Q: What does transition-state theory on r2SCAN+rVV10 give for the reaction C6H5S* + H2 → PhSH + H* at a full inhibitor layer of benzenethiol (bound by PhSH → C6H5S* + ½ H2; 2.0 per nm²) on bare W(110) surface (A = 1.48 nm², P = 10 Pa) (remark: this method missed its lab check on layers' densities and losses; a lower path may exist; the loss may only thin the layer; the products lie above the transition state)?
A: The log10(r_net / s⁻¹) per site at 150 °C, competing reactions neglected is -42.9, the log10(r_net / s⁻¹) per site at 250 °C, competing reactions neglected is -30.8, the log10(r_net / s⁻¹) per site at 350 °C, competing reactions neglected is -23.2 and the log10(r_net / s⁻¹) per site at 450 °C, competing reactions neglected is -18.7.

Task: estimate the optB88-vdW//r2SCAN+rVV10 result for the reaction [C4H9S]* + LaCp3 → C5H5* + [C4H9S]La(C5H5)2* (LaCp3 = tris(cyclopentadienyl)lanthanum) at a full inhibitor layer of butanethiol (bound by BuSH + OH* → C4H9S* + H2O; 3.3 per nm²) on amorphous HfO2 with 6.7 OH per nm² (1.19 nm² cell) (remark: not checked against measurements; an unconfirmed saddle; one patch of a glass that a learned potential made).
Answer: apparent activation energy relative to the separated reactants -0.17 eV and activation energy Ea referenced to the adsorbed state 1.19 eV

Q: What does transition-state theory on r2SCAN+rVV10 give for H2O adsorbed on a full inhibitor layer of 1,3-dimethylimidazol-2-ylidene (bound by IMe → C5H7N2* + ½ H2; 3.4 per nm²) on bare Cu(111) surface (A = 1.48 nm², P = 10 Pa) (remark: this method missed its lab check on layers' densities and losses)?
A: The lg θeq for molecular adsorption at 250 °C, with no reactions considered is -6.5.

Q: What does transition-state theory on r2SCAN+rVV10 give for HfCl4 adsorbed on a full inhibitor layer of butanethiol (bound by BuSH + OH* → C4H9S* + H2O; 5.7 per nm²), less one molecule per cell, on wurtzite CoO(0001) with 5.7 bridging OH per nm² (a model of cobalt's native oxide) (1.40 nm² cell, gas at 10 Pa) (remark: not checked against measurements; with estimated vibrations)?
A: The lg θeq for molecular adsorption at 250 °C, with no reactions considered is -4.3.